Simulation summary

BEEF-vdW on rescaled rev-vdW-DF2 geometries predicts that subsurface interstitial Cl under the Si-terminated TaSi2(10-12) surface (1.0 Cl atoms/nm², most stable site up to 2.15 Å deep) (remark: the same calculation in rev-vdW-DF2 missed its lab check on pure metals; a host atom moved far off its site; metastable, as a structure with a displaced host atom lies over 1 eV lower) has a reaction energy for HCl(g) → Cl(absorbed) + ½ H2(g) (negative if exothermic) of 5.85 eV.